First-principles data

V_{Si}-H_{i} in 4H-SiC (4H polytype, charge 0, spin 3/2, on the hexagonal site of Si, about C3v symmetry, nucleus: Si with 4 C at 1.84 to 1.89 Å, 1.84 Å from the atom with the most spin, mean of 6 alike) was studied in HSE06 (remark: a state with opposed spins is lower; not HSE06's ground state; the isotropic part lacks core polarization), where its ²⁹Si HFC Axx (principal value of smallest magnitude) equals 10.6 MHz, its intermediate-magnitude principal value of the ²⁹Si hyperfine tensor equals 10.8 MHz and its largest-magnitude principal component of A(²⁹Si) equals 11.2 MHz.
Within HSE06, a Nb_{Si} center in diamond cubic Si in Fd-3m, no. 227 (charge 0, spin 1/2, about D2d symmetry, nucleus: Si with 4 Si at 2.34 to 2.36 Å, 3.88 Å from the atom with the most spin, mean of 8 alike) (remark: the isotropic part lacks core polarization) is found to have a ²⁹Si HFC Axx (principal value of smallest magnitude) of -24.6 MHz, an intermediate-magnitude principal value of the ²⁹Si hyperfine tensor of -24.6 MHz and a largest-magnitude principal component of A(²⁹Si) of -28.1 MHz.